Calculated properties

Task: estimate the dielectric-dependent range-separated hybrid r²SCAN result for the P_N substitutional defect in freestanding single-layer β-ZrNCl (remark: one charge is never the lowest in HSE06 (negative U); such values missed their lab check).
Answer: transition level above valence band (+2/+1) 2.35 eV, transition level below conduction band (+2/+1) 1.53 eV, transition level relative to the vacuum level (+2/+1) -5.62 eV, transition level above valence band (+1/0) 1.34 eV, transition level below conduction band (+1/0) 2.54 eV and transition level relative to the vacuum level (+1/0) -6.63 eV

Q: What does r²SCAN give for a Ga atom (bonded to 4 O; 3.89 Å from the defect) at an O vacancy with one H 3.7 Å away (charge -1; as H on metal; the missing O was bonded to 1 In, 1 Ga and 1 Zn; the metals nearest to the vacant site are In at 2.2 Å, In at 2.6 Å, Ga at 3.3 Å, Zn at 3.6 Å and Ga at 3.8 Å) in amorphous InGaZnO_x (In/Ga/Zn molar ratio 2/1/1) (remark: such values missed their lab check; a learned potential made the glass; it may ionize in a larger cell; metals trap two of the electrons, and in HSE06 such forms are almost never as stable as charge +1; includes a lasting rearrangement of the glass)?
A: The quadrupole coupling C_Q of ⁷¹Ga is -19.5 MHz and the field-gradient asymmetry η is 0.59.

Q: What does detailed balance with unit sticking on rev-vdW-DF2 give for Al(N(CH3)2)2(Me-amd) on Al/Ni-terminated NiAl(110) (Me-amd: N,N'-dimethylacetamidinate) (remark: this method missed its lab check on binding energies)?
A: The log10 of the desorption rate constant in s⁻¹ (200 °C) is -0.1.

Task: estimate the LAK on r²SCAN geometries result for an H atom (of a hydroxyl; nearest O at 1.000 and 1.67 Å; its O has Ga at 2.00 Å (which has 5 O), In at 2.13 Å (5 O), In at 2.47 Å (5 O)) at interstitial H (charge +1; as a hydroxyl; nearest metals Zn at 2.5 Å, Ga at 2.5 Å, Zn at 2.5 Å, In at 2.7 Å and In at 2.7 Å) in amorphous In-Ga-Zn oxide (In:Ga:Zn = 2:1:2) (remark: such values missed their lab check, which had only other elements; a learned potential made the glass; includes a lasting rearrangement of the glass).
Answer: quadrupole coupling C_Q of ²H 0.192 MHz and field-gradient asymmetry η 0.06

Q: What does HSE06 give for a pair made of a hafnium-on-aluminum substitution and interstitial hydrogen in AlN (energetically preferred configuration in each charge state) (remark: not checked against measurements)?
A: The transition level above valence band (0/-1) is 5.43 eV, the pressure coefficient of the transition level's height above the valence band (0/-1) is 14 meV/GPa and the pressure coefficient of the transition level's depth below the conduction band (0/-1) is 29 meV/GPa.

Q: What does HSE06 on r²SCAN geometries give for an H atom (of a hydroxyl; nearest O at 0.971 and 2.17 Å; its O has Zn at 2.01 Å (which has 4 O), In at 2.21 Å (5 O), Zn at 2.23 Å (4 O)) at interstitial H (charge +1; as a hydroxyl; nearest metals Zn at 2.4 Å, In at 2.5 Å, Zn at 2.6 Å, Ga at 2.8 Å and Zn at 3.5 Å) in amorphous InGaZnO_x (In/Ga/Zn molar ratio 1/3/2) (remark: such values missed their lab check, which had only other elements; a learned potential made the glass)?
A: The quadrupole coupling C_Q of ²H is 0.285 MHz and the field-gradient asymmetry η is 0.01.

Q: What does LAK on r²SCAN geometries give for an In atom (bonded to 6 O; 3.08 Å from the defect) at an O vacancy with one H 2.8 Å away (charge -1; as H on metal; the missing O was bonded to 4 In; the metals nearest to the vacant site are In at 1.8 Å, In at 2.1 Å, In at 2.1 Å, In at 2.6 Å and In at 3.7 Å) in amorphous In2O3 (a-In2O3) (remark: such values missed their lab check, which had only other elements; a learned potential made the glass; it may ionize in a larger cell; metals trap two of the electrons, and in HSE06 such forms are almost never as stable as charge +1; the sign means little, as η is near 1)?
A: The quadrupole coupling C_Q of ¹¹⁵In is 168 MHz.

Q: What does r²SCAN+rVV10 give for a one-layer CuSbP2S6 sheet adopting the CuInP2S6 structure (2×1 supercell search minimum, cell fixed to the polar form, space group P21) (remark: not checked against measurements; only roughly relaxed, and may have returned to the polar or another known form)?
A: The energy relative to the polar form is -3 meV per 10-atom cell, the magnitude of the electrostatic potential step across it is 0.00 V and the thickness between its outer atomic planes is 3.86 Å.

Task: estimate the HSE06-D3(BJ)//r²SCAN+rVV10 result for the reaction BCl2* → BCl* + Cl* (decomposition of an adsorbed fragment; the group's Cl moves to a surface Si atom that is two bonds from its site, and its B atom bonds to a surface Ge atom that is two bonds from its site) at the two atoms of one dimer (Si-BCl2 and Si-Cl) on otherwise clean Si0.5Ge0.5(001)-2×1, strained to the lattice of Si (−2.0%) (2.36 nm² cell) (remark: not checked against measurements; a state with two lone dangling bonds may have a lower, spin-polarized form; one random arrangement of the alloy).
Answer: reaction energy 0.34 eV

Task: estimate the optB88-vdW//rev-vdW-DF2 result for NO on Mo(110) precovered with 1.7 ethylbenzene molecules per nm² (1.75 nm² cell, PhEt: ethylbenzene) (remark: the same calculation in rev-vdW-DF2 missed its lab check on clean surfaces; the search may have missed a lower arrangement of the layer; the clean surface's cell may differ in width).
Answer: change in adsorption energy from the clean surface (positive if weaker) -0.10 eV

Q: What does r²SCAN give for a Zn atom (bonded to 4 O; 3.39 Å from the defect) at an O vacancy holding two H (charge 0; as two H on metals; the missing O was bonded to 1 In, 1 Ga and 2 Zn; nearest metals In at 2.1 Å, Zn at 2.1 Å, Zn at 2.1 Å, Ga at 2.5 Å and Zn at 3.4 Å) in amorphous InGaZnO_x (In/Ga/Zn molar ratio 1/1/2) (remark: such values missed their lab check; a learned potential made the glass)?
A: The quadrupole coupling C_Q of ⁶⁷Zn is -27.3 MHz and the field-gradient asymmetry η is 0.69.

Q: What does r²SCAN give for N diffusion along the coincidence interface of Ru(0001) with TiN(001) (16:11 coincidence cell, rotation angle 4.3°, TiN strained by 3.1% and -0.2%) (remark: this method missed its lab check; an idealized interface)?
A: The segregation energy from its most stable site in bulk Ru (negative if bound) is -1.31 eV.

Task: estimate the r²SCAN result for an O atom (bonded to 2 Ga and 1 Zn; 3.36 Å from the defect) at interstitial H (charge +1; as a hydroxyl; nearest metals Zn at 2.4 Å, Ga at 2.5 Å, Zn at 2.5 Å, In at 2.9 Å and In at 3.1 Å) in amorphous InGaZnO_x (In/Ga/Zn molar ratio 3/2/1) (remark: such values missed their lab check; a learned potential made the glass).
Answer: quadrupole coupling C_Q of ¹⁷O 5.19 MHz and field-gradient asymmetry η 0.16

Q: What does r²SCAN+rVV10 give for the polar orthorhombic Pca21 phase of ZrO2 codoped with nitrogen on 1.56% and hydrogen on 1.56% of the anion sites (Zr32O62NH cell at its equilibrium lattice parameters)?
A: The volume per cation site is 33.92 Å³ and the mean polar displacement of the anions from their fluorite sites is 0.285 Å.

Q: What does HSE06 ΔSCF on r²SCAN+rVV10 geometries give for a Si atom (in Cl5Si2; bonded to 3 Cl and Si) of reacted Si2Cl6 (split into Cl5Si2 (on P) and Cl (on In)) on clean InP(110) slab (θ = 0.68 nm⁻²) (remark: its lab check passed, but had no case like this; other products may be lower)?
A: The core-level Si 2p3/2 binding energy (from the vacuum level of the adsorbate-free surface, calibrated to one measured line) is 108.01 eV.

Task: estimate the LAK on r²SCAN geometries result for an O atom (bonded to 1 In and 3 Zn; to 3 Zn without the defect; 2.47 Å from the defect) at interstitial H (charge -1; as a hydroxyl; nearest metals In at 2.6 Å, Zn at 2.7 Å, In at 2.7 Å, Zn at 2.9 Å and Zn at 2.9 Å) in In-Zn-O in the amorphous phase (In:Zn at. ratio 1:3) (remark: such values missed their lab check; a learned potential made the glass; it may ionize in a larger cell; metals trap two of the electrons, and in HSE06 such forms are almost never as stable as charge +1; includes a lasting rearrangement of the glass).
Answer: quadrupole coupling C_Q of ¹⁷O -2.29 MHz